formula; space group; case; method; remark; result
orthorhombic Ru6Al5P(001) surface; Immm; 12.5 Å film; GGA-PBEsol; -; average DOS within approximately ±0.2 eV of the Fermi level 0.847 states/eV per atom
monoclinic CuNi3Sn2Sb; Cm; -; r²SCAN; -; "average DOS within approximately ±0.2 eV of the Fermi level 0.419 states/eV per atom; VRH shear modulus G 47.02 GPa; VRH Young's modulus 123.8 GPa; Poisson's ratio (Hill) 0.316; isotropic aggregate V_P 4.529 km/s; polycrystalline transverse sound velocity 2.348 km/s"
tetragonal Sc5RhAg4(101) surface; P4/mmm; 6.5 Å film; HSE06; doubtful; average DOS within approximately ±0.2 eV of the Fermi level 0.543 states/eV per atom
Cr2Co; I4/mmm; -; GGA-PBEsol; -; "average DOS within approximately ±0.2 eV of the Fermi level 0.737 states/eV per atom; average Fermi velocity 3.459 10⁵ m/s; C11 561.9 GPa; C12 87.55 GPa; C13 193.7 GPa; C33 466.7 GPa"
rhombohedral Au2AgZn(11-20) surface; R-3m; 8.6 Å film; vdW-DF3-opt2; doubtful; average DOS within approximately ±0.2 eV of the Fermi level 0.274 states/eV per atom
TaSiTe; P4/nmm; -; optB88-vdW; -; average DOS within approximately ±0.2 eV of the Fermi level 0.427 states/eV per atom
Bi2AsS; R-3m; -; TM; -; "average DOS within approximately ±0.2 eV of the Fermi level 0.491 states/eV per atom; average Fermi velocity 8.009 10⁵ m/s"
monoclinic MgHf5N6(010) surface; C2/m; 14.2 Å film; GGA-PBEsol; -; average DOS within approximately ±0.2 eV of the Fermi level 0.350 states/eV per atom